Simulation summary

CO<sub>4</sub>Si in F-43m
functional: PBE+U
computed smallest valence-to-conduction band gap at the same k-point: 5.776 eV

Hf<sub>2</sub>O<sub>8</sub>TiZr in P2
functional: GW (G0W0 from PBE)
computed energy gap: 4.75 eV